DFT results

Within rVV10, a 2D sheet of monoclinic ordered Hf₀.₇₅Ti₀.₂₅SSe [Cm] (1 monolayer) is found to have a cleavage energy of 0.4 J/m².
Within r²SCAN+D3(BJ)-ATM, the point defect Si_In (site 3 of 3) in hexagonal In₂Pt₃ [P6₃/mmc] (1 out of 16) (remark: doubtful: it includes the strain energy of another functional's geometry) is found to have a substitution energy of 0.2 eV.
Within SevenNet-0 (machine-learned potential), Hf2SiGeO8 [I-4m2] is found to have a bulk modulus of 206 GPa.
A neutral Cl vacancy in K5F4Cl [R-3m] (40-atom cell, from the pure elements) was studied in r2SCAN, where its formation energy equals 4.9 eV.
Within HSE06+D3(BJ), a 2D sheet of monoclinic AgP₂VS₆ [P2/c] (1 monolayer) (remark: not the ground state) is found to have a net magnetic moment of 0.2 μB per atom.
Within r2SCAN, the point defect Ca_Y⁰ in monoclinic GaIr₂YCa [C2] (35 atoms per supercell, pure elements as reference) is found to have a formation energy of 0.8 eV.
monoclinic CuAuSr₂(100) [P2₁/m] (t_film = 11.5 Å) was studied in PBEsol, where its density of states within about 0.2 eV of the Fermi level equals 0.491 states/eV per atom.
Within PBEsol, monoclinic ordered Hg₀.₂Zn₀.₈S₀.₂Te₀.₅Se₀.₃ [C2] is found to have a hole mass (harmonic mean over directions) of 0.157 m_e, a median energy of the optical transitions of 4.158 eV and an energy of mixing from HgZn4SSe4 and HgZn4STe4 in the I-4m2 structure of 11.16 meV/atom.
Ge substituting for Al (next to 4 Pt) in Pt2CuAl3 [P-4m2] (1 in 12) was studied in LDA, where its density of states within about 0.4 eV of the Fermi level equals 0.385 states/eV per atom.
The point defect O_N (next to 2 Nb and 4 W) in orthorhombic W₂NbCN₂ [Amm2] (doped with 25% oxygen) was studied in r2SCAN, where its density of states within about 0.4 eV of the Fermi level equals 0.375 states/eV per atom.
Within r²SCAN+SOC, cubic ordered Si₀.₅Sn₀.₅(001) [I2₁3] (H-terminated 3.6 Å slab) is found to have a computed band gap of 1.8 eV.
Substitutional vanadium in hcp Ru [P6₃/mmc] (1 out of 36) was studied in r²SCAN+SOC, where its density of states within about 0.4 eV of the Fermi level equals 0.798 states/eV per atom.
orthorhombic Ta₂HfC₂ [Immm] was studied in LDA, where its density of states within about 0.2 eV of the Fermi level equals 0.302 states/eV per atom.
Within SOGGA, tetragonal TaNiO₄(110) [I4₁md] (t_film = 7.0 Å) (remark: doubtful: it includes the strain energy of another functional's geometry) is found to have a surface energy of 1.0 J/m².
Within HSE06, tetragonal GaPd₄Y₅(110) [P4/mmm] (t_film = 7.4 Å) is found to have a computed band gap of 0.0 eV.
Within HSE06, the point defect Ga_Al (site 5 of 5) in monoclinic ordered AlP₀.₈Sb₀.₂ [Cm] (1 out of 25) is found to have a computed widest gap near the Fermi level of 1.262 eV and a computed gap between filled and empty levels of 1.262 eV.
Within PBEsol, Cd substituting for Si in Y5Si3 [P63/mcm] (16.7% Cd) is found to have a density of states within about 0.4 eV of the Fermi level of 0.830 states/eV per atom.
Within AM05, Li2MgBr4 [Cmmm] is found to have a computed widest gap near the Fermi level of 4.601 eV and a computed gap between filled and empty levels of 4.601 eV.
Mg5BeNiO8 [Immm] was studied in r2SCAN, where its volume equals 9 Å³ per atom.
Within PBEsol, the (11-20) surface of PtNiAgAl3 [P3m1] (8.6 Å film) is found to have a surface energy of 1.4 J/m².
Within r2SCAN, perovskite CrInO₃ (remark: not the ground state) is found to have a net magnetic moment of 0.6 μB per atom.
monoclinic BiYO₄ [P2/c] was studied in SevenNet-0+D3(BJ) (machine-learned potential), where its bulk modulus equals 111 GPa.
Within HSE06, tetragonal ordered In₀.₅Al₀.₅P₀.₂₅As₀.₇₅ [P-4m2] is found to have a computed widest gap near the Fermi level of 1.683 eV and a computed gap between filled and empty levels of 1.683 eV.
Within PBEsol, Cu substituting for Pt in L12 CrPt3 [Pm-3m] (1 in 24) is found to have a density of states within about 0.4 eV of the Fermi level of 1.024 states/eV per atom, a spin polarisation near the Fermi level of 63.12 %, a net spin moment of the cell of 21.12 μB and a largest spin moment on one atom of 2.762 μB.
Within r²SCAN+D3(BJ)-ATM, trigonal TiCdTeO₆(11-20) [P312] (t_film = 10.3 Å) is found to have a surface energy of 1.4 J/m².
tetragonal W₅Nb₄ [I4/mmm] was studied in r²SCAN+D3(BJ)-ATM, where its volume equals 17 Å³ per atom.
rhombohedral OsFrF₆(11-20) [R-3] (t_film = 4.0 Å) was studied in PBEsol, where its net magnetic moment equals 0.4 μB per atom.
orthorhombic AlGaSc [Pnma] was studied in r2SCAN, where its lattice constant a equals 6.666 Å, its lattice constant b equals 4.063 Å, its lattice constant c equals 7.962 Å, its density equals 4.363 g/cm³, its mean distance to the nearest neighbour equals 2.638 Å and its shortest distance between two atoms equals 2.539 Å.
Within HSE06, monoclinic ordered FrBr₀.₄I₀.₆(110) [C2/m] (t_film = 5.1 Å) is found to have a computed smallest direct gap of 4.172 eV.
The point defect Sc_Nb in trigonal Nb₂SrBa₃O₉ [P-3m1] (1 out of 4) was studied in HSE06, where its substitution energy equals 3.8 eV.
hexagonal Ir₃RuLa₂(10-10) [P6₃/mmc] (t_film = 4.7 Å) was studied in HSE06, where its computed band gap equals 0.0 eV.
A 2D sheet of orthorhombic LaBrI₂ [Cmcm] (thickness of 2 layers) was studied in HSE06+D3, where its computed band gap equals 3.5 eV.